In1 Sb1 (110) | r²SCAN | surface energy 0.45 J/m²
C1 Y2 (10-17) (space group R-3m) | LDA | surface energy 1.11 J/m²